First-principles data

Calculations on Si3(NH3)NH4Br7 (P1, no. 1) with r2SCAN+D4 yield an average volume per atom of 22.8 Å³/atom.